Computed values

HfTiTa2Si4 in Pmmm by r2SCAN+SOC => DOS within ~0.2 eV of EF 0.459 states/eV per atom
NbW2Ge2 in P4/mbm, fixed Hf2NbGe2 cell by r2SCAN => DOS within ~0.2 eV of EF 0.815 states/eV per atom
Pd5Re in Cmmm, ε_biax = -2.4% in the (001) plane by HSE06 => DOS within ~0.2 eV of EF 0.645 states/eV per atom, strain energy 17.00 meV atom⁻¹, avg. in-plane stress (+ = tension) -8.212 GPa
Mn3CoNi4 in P4/mmm, +3% biaxial strain in the (001) plane, other dimensions held by r2SCAN => DOS within ~0.2 eV of EF 0.511 states/eV per atom, spin polarization ratio near the Fermi energy -46.08 %, highest spin moment of any atom 3.677 Bohr magnetons
orthorhombic NiGe in Pnma, +2.25% shear strain between [010] and [100] by vdW-DF2 => DOS within ~0.2 eV of EF 0.325 states/eV per atom
BiZnCs in P4/nmm by PBEsol => DOS within ~0.2 eV of EF 0.160 states/eV per atom, arithmetic mean of the Voigt and Reuss shear moduli 9.50 GPa, Young's modulus (Voigt–Reuss–Hill average) 23.73 GPa, elastic stiffness c11 35.83 GPa, elastic stiffness c12 7.86 GPa, elastic stiffness c13 9.82 GPa
AlGa3N3Sb in Pm by PBEsol => DOS within ~0.2 eV of EF 0.189 states/eV per atom
Pb3CoMn2 in Cmmm by AM05 => DOS within ~0.2 eV of EF 1.007 states/eV per atom, spin polarization ratio near the Fermi energy -21.30 %, highest spin moment of any atom 2.787 Bohr magnetons
Pb4AgAuNi2 in P2/m by BEEF-vdW (remark: doubtful) => DOS within ~0.2 eV of EF 0.636 states/eV per atom
Co4NiGe2 in R-3m, (0001) in-plane biaxial strain of +1.5%, no out-of-plane cell relaxation by BEEF-vdW => DOS within ~0.2 eV of EF 0.946 states/eV per atom, spin polarization ratio near the Fermi energy -37.54 %, highest spin moment of any atom 0.675 Bohr magnetons
Cu3Au-type Ir3V by PBEsol => DOS within ~0.2 eV of EF 0.567 states/eV per atom, average Fermi velocity 4.678 10⁵ m/s
BiGaSe4 in Cmmm by TPSS => DOS within ~0.2 eV of EF 0.830 states/eV per atom